Calculated properties

According to PBEsol, Na5InF8 (R-3m) (initially R-3m) has a computed smallest direct gap of 4.562 eV.
According to SevenNet-0 (machine-learned potential), Y4RuNi3 (I4/mmm) ((001) biaxial strain, ε = +1.5%) has an E_strained − E_unstrained of 3.915 meV per atom and a half-trace of the in-plane stress tensor (compression negative) of 2.143 GPa.
At the PBEsol level, V2FeCu5 (P-4m2) shows a spin polarization around the Fermi energy of 5.88 % and a maximum site-projected spin moment of 1.521 μB.
At the r²SCAN level, Zr2CoAs2 (P63/mmc) (remark: doubtful) shows a spin polarization around the Fermi energy of -42.24 %.
At the SOGGA level, CsMnFeCl6 (P-31c) (remark: not the ground state; doubtful: it includes the strain energy of another functional's geometry) shows an energy relative to the ordered P312 structure of -0.038 meV per atom.
At the r2SCAN+SOC level, Au3Bi (Pmmn) shows a DOS within ~0.2 eV of EF of 0.429 states/eV per atom.
According to r2SCAN+rVV10, Mn4CuC2As (P-6m2) (at the lattice parameters of Mn4AuC2As) has a DOS within ~0.2 eV of EF of 0.424 states/eV per atom, a spin polarization around the Fermi energy of -14.35 % and a maximum site-projected spin moment of 2.726 μB.
According to PBEsol, Mn4Co3Pd (P4/mmm) has a K0 of 198 GPa.
According to EV93, alpha-NbO2 (I41/a) has a computed smallest direct gap of 0.691 eV.
At the r²SCAN level, GeSi7C2 (Imm2) (+1.5% shear strain between [010] and [001]) shows a mean distance to the closest neighbouring atom of 2.081 angstrom, a min. Ge–1NN distance of 2.306 angstrom and a largest Ge–ligand distance in the first coordination shell of 2.328 angstrom.
According to PBEsol, Ga6AsP5 (C222) (+1.6% strain applied along the [010] axis) has an E_strained − E_unstrained of 1.481 meV per atom and a stress along the uniaxial loading direction (positive for tension) of 1.553 GPa.
According to PET-MAD-S 1.6 (machine-learned potential), ordered Ga0.5Al1.5NAs (Cm) has a mean atomic volume of 15.8 A^3/atom.
According to LAK, HfRuRhIn (P-43m) (remark: doubtful: it includes the strain energy of another functional's geometry) has a formation energy per atom of -0.75 eV/atom.
According to PET-OMat-S (machine-learned potential), NiRh2Cu5 (Pmmm) has a lowest optical phonon frequency at Γ (imaginary shown as negative) of 90.35 cm^-1.
At the PBEsol level, LaBiO4 (C2/c) (+0.5% strain applied along the [010] axis) shows a mean atomic volume of 14.7 A^3/atom.
According to PBEsol, LuPdAl (Pnma) has a DOS within ~0.4 eV of EF of 0.473 states/eV per atom.
According to PBEsol, Be3HgS4 (P-43m) has an elastic constant C44 of 47.50 GPa, a Voigt-Reuss-Hill Poisson ratio ν_VRH of 0.302, a polycrystalline longitudinal elastic wave velocity vl of 5.603 km/s, a polycrystalline transverse sound velocity of 2.986 km/s and a Debye temperature ΘD from the average sound velocity of 387.8 K.
According to HSE06, cupric pyrophosphate (Cu2P2O7) (P21/c) has a magnetic moment of 0.18 μB/atom.
At the PBEsol level, IrAg2Cu2Al5 (Cm) shows a DOS within ~0.2 eV of EF of 0.278 states/eV per atom.
At the r2SCAN+rVV10 level, hexagonal Ge2Bi2Te5 (P-3m1) ((0001) biaxial strain, ε = -2.4%) shows a direction-averaged hole mass mh (harmonic mean) of 0.139 m_0, an E_strained − E_unstrained of 9.727 meV per atom and a half-trace of the in-plane stress tensor (compression negative) of -2.102 GPa.
According to r²SCAN, PbCd4S3Te2 (I4/mmm) has a formation energy per atom of -0.52 eV/atom.
According to rev-vdW-DF2, NbS2 (R-3m) (-2% uniaxial strain along [11-20]) has a mean atomic volume of 19.6 A^3/atom.
At the MACE-MPA-0+D3(BJ) (machine-learned potential) level, Sb4TeSe3Cl4 (P3m1) ((0001) biaxial strain, ε = -1.6%) shows a mean atomic volume of 29.7 A^3/atom.
At the MEAM (force field) level, MnCo7 (Fm-3m) shows a lowest optical phonon frequency at Γ (imaginary shown as negative) of 134.9 cm^-1.